DFT results

* α-quartz SiO2(10-10) with 7.6 vicinal silanols per nm², band of the Si-O stretch of OH bonded to Si (mixed with the motion of the slab's own bonds; the highest in wavenumber of 3 such; one mode per cell) at the reacting site after the step O-H* + HfCl4 → O-HfCl3* + HCl, 1.3 nm² surface cell: rev-vdW-DF2 (remark: not checked against measurements; the product may have lower forms) IR intensity per cell with the field normal to the surface 73 km/mol